PBEsol+SOC predicts that an As-on-Ga substitution in MnGaGe (P4/nmm) (substitution level 1/8) has a density of states N(E) averaged over approximately EF ± 0.4 eV of 0.614 states/eV per atom, a total spin magnetic moment of the cell of 10.49 Bohr magnetons, a largest single-site spin moment (m_max) of 1.617 Bohr magnetons and a magnitude of the largest atomic orbital magnetic moment of 0.023 Bohr magnetons.
optB88-vdW gives Ti2VN3 (P2_1/m) a density of states N(E) averaged over approximately EF ± 0.4 eV of 0.512 states/eV per atom.
r2SCAN+D3(BJ)-ATM gives Zr3CuAl3Ge2 (P-62m) a density of states N(E) averaged over approximately EF ± 0.4 eV of 0.327 states/eV per atom.
HSE predicts that a neutral Si vacancy in Sc2Co2Si (P-1) (30-atom cell) (remark: doubtful: the average over energy may be far from the value at the Fermi level itself, and can even change the other way) has a density of states N(E) averaged over approximately EF ± 0.4 eV of 0.528 states/eV per atom.
mBEEF predicts that Co2As (P-62m) has a density of states N(E) averaged over approximately EF ± 0.4 eV of 0.685 states/eV per atom, a degree of spin polarisation around EF of -40.12 % and a largest single-site spin moment (m_max) of 1.259 Bohr magnetons.
mBEEF predicts that Ti6VSb2 (P-62m) has a density of states N(E) averaged over approximately EF ± 0.4 eV of 1.000 states/eV per atom.
r²SCAN gives a Be-on-Si substitution in beta1-Ni3Si (substitution level 1/8) a density of states N(E) averaged over approximately EF ± 0.4 eV of 0.711 states/eV per atom.
GGA-PBEsol gives FeCoNi2 (P4/mmm) a density of states N(E) averaged over approximately EF ± 0.4 eV of 0.845 states/eV per atom, a degree of spin polarisation around EF of -43.66 % and a largest single-site spin moment (m_max) of 2.724 Bohr magnetons.
r²SCAN predicts that Sr2Rh4ZnSn3 (P-4m2) has a density of states N(E) averaged over approximately EF ± 0.4 eV of 0.452 states/eV per atom.
LDA gives an Ag-on-Ta substitution (3-fold site) in TaN (P-62m) (doped with 16.7% silver) a density of states N(E) averaged over approximately EF ± 0.4 eV of 0.321 states/eV per atom.
SOGGA predicts that Nb7Au (P4/mmm) has a density of states N(E) averaged over approximately EF ± 0.4 eV of 0.862 states/eV per atom.
r2SCAN+SOC gives Sr substituting for Hf in Co2HfSi2 (I4/mmm) (1 in 5) a density of states N(E) averaged over approximately EF ± 0.4 eV of 0.484 states/eV per atom.
GGA-PBEsol gives a neutral W vacancy (site 3 of 3) in VW3Se8 (Pmm2) (supercell size: 24 atoms) a density of states N(E) averaged over approximately EF ± 0.4 eV of 0.611 states/eV per atom and a largest single-site spin moment (m_max) of 0.000 Bohr magnetons.
HSE gives Sb substituting for Fe in tetragonal Fe2B (I4/mcm) (1 in 16) (remark: doubtful: the cell isn't fully relaxed) a density of states N(E) averaged over approximately EF ± 0.4 eV of 0.278 states/eV per atom, a degree of spin polarisation around EF of -36.61 %, a total spin magnetic moment of the cell of 40.48 Bohr magnetons and a largest single-site spin moment (m_max) of 3.065 Bohr magnetons.
rVV10 gives TaS2 (R-3m) a density of states N(E) averaged over approximately EF ± 0.4 eV of 0.481 states/eV per atom.
r²SCAN gives a Hf-on-La substitution in LaCuO3 (R-3c) (substitution level 1/8) a density of states N(E) averaged over approximately EF ± 0.4 eV of 0.277 states/eV per atom.
HSE12s predicts that neutral interstitial B in Hf5Ta2C7 (P-1) (supercell size: 28 atoms) has a density of states N(E) averaged over approximately EF ± 0.4 eV of 0.188 states/eV per atom.
r2SCAN+D3(BJ) predicts that a Si-on-Ga substitution in MAX-phase Ti2GaC (substitution level 1/8) has a density of states N(E) averaged over approximately EF ± 0.4 eV of 0.339 states/eV per atom.
LDA gives a neutral Al-on-Ti antisite in Ti3Ir2NiAl3 (P-62m) (27-atom cell) (remark: doubtful: the average over energy may be far from the value at the Fermi level itself, and can even change the other way) a density of states N(E) averaged over approximately EF ± 0.4 eV of 0.498 states/eV per atom.
GGA-PBEsol gives a neutral Ag-on-Al antisite in BaAg2AlSe4 (I222) (32-atom cell) a density of states N(E) averaged over approximately EF ± 0.4 eV of 0.412 states/eV per atom.
HSE predicts that Li substituting for Zn (site 1 of 3) in MgLa2Zn4Si3 (C222) (1 in 12) has a density of states N(E) averaged over approximately EF ± 0.4 eV of 0.204 states/eV per atom.
GGA-PBEsol predicts that a neutral vanadium vacancy (site 2 of 2) in V4AuCuC2 (P-6m2) (supercell size: 32 atoms) has a density of states N(E) averaged over approximately EF ± 0.4 eV of 0.733 states/eV per atom.
GGA-PBEsol predicts that an In-on-Pd substitution (site 2 of 4) in NbPd9Al2 (P4/mmm) (substitution level 1/36) has a density of states N(E) averaged over approximately EF ± 0.4 eV of 0.258 states/eV per atom.
rMS-RPBEl gives Ag8Au2Sn2BiSb3 (Fmm2) a density of states N(E) averaged over approximately EF ± 0.4 eV of 0.345 states/eV per atom.